bare Co(0001), reaction SiMe3(NMe2) → C5H14NSi* + H* (by C-H scission; SiMe3(NMe2) = (dimethylamino)trimethylsilane), 0.84 nm² cell by rev-vdW-DF2//r²SCAN+rVV10 (remark: not checked against measurements) => reaction energy to the adsorbed products relative to the separated reactants (annealed surface) -0.97 eV
rutile (TiO₂), (V_Ti + V_O) complex, charge -1, spin 1/2, about C1 symmetry, nucleus: Ti with 6 O at 1.75 to 2.14 Å, 1.98 Å from the atom with the most spin by HSE06 hybrid DFT (remark: this charge is never the stable one) => p-projected spin magnetization within the atom's PAW sphere -0.002 electrons, d-projected spin magnetization within the atom's PAW sphere -0.025 electrons
Ge(001)-2x1:H, reaction H* + H* → H2(g) (recombinative desorption) at the two atoms of one dimer (Ge-H and Ge-H), surface cell area 2.56 nm² by rev-vdW-DF2//r²SCAN+rVV10 (remark: not checked against measurements) => E_rxn to fully separated products 0.97 eV, reaction energy to the adsorbed products, before desorption 0.92 eV, energy required to desorb the gaseous product 0.06 eV
interfacial Ag in the Cu(111)/Ti-TiN(111) coincidence interface (Ti-terminated TiN), lowest-energy interstitial position, area per solute 0.66 nm², commensurate at 4:3 surface cells, twist angle of 30°, in-plane strains of -2.4% and -2.4% in TiN by r2SCAN meta-GGA (remark: not checked against measurements; an idealized interface, with no sites tried inside the TiN) => segregation energy relative to a substitutional site in bulk Cu (negative = favorable segregation) 1.35 eV
VN [P-6m2, hexagonal], aluminum diffusion via vacancies, replacing vanadium, with a vanadium-site vacancy as its partner by r2SCAN meta-GGA (remark: this method missed its lab check; a structure wasn't relaxed in its final electronic state) => activation energy for diffusion with a frozen-in vacancy concentration 1.92 eV
tetragonal (P42/nmc) Hf0.5Zr0.5O2, clamped to the polar phase's (101) plane at 0% biaxial strain, in its own lowest orientation, one quasi-random Hf16Zr16O64 cell by r2SCAN meta-GGA (remark: the same calculation in r2SCAN+rVV10 missed its lab check) => mean strain-clamped static permittivity, electronic plus ionic 71.8, zero-frequency out-of-plane permittivity, strain-clamped, with the fourfold axis roughly 45° from the film normal 59.8, minimum principal static dielectric constant (clamped, constant strain) 17.4, median principal value of the static relative permittivity tensor, constant strain 95.2, largest principal static εr at constant strain 102.9
S diffusion along the Σ5 (310)[001] symmetric tilt grain boundary in fcc Ag by RPBE (remark: the same calculation in r2SCAN missed its lab check; may depend on the cell's width) => sum of migration energy along [1-30] and any defect formation energy 0.67 eV, activation energy in the easiest direction minus the bulk value -0.54 eV, difference between grain-boundary and bulk activation energies plus segregation energy (lowest-barrier direction) -1.05 eV
Sn on Ga's site in free-standing monolayer GaS by r²SCAN+rVV10 (remark: such values missed their lab check) => E(+/0) - E_VBM 1.75 eV, E_CBM - E(+/0) 1.06 eV, vacuum-aligned ε(+1/0) -4.75 eV, E(0/-) - E_VBM 2.38 eV, E_CBM - E(0/-) 0.42 eV, vacuum-aligned ε(0/-1) -4.11 eV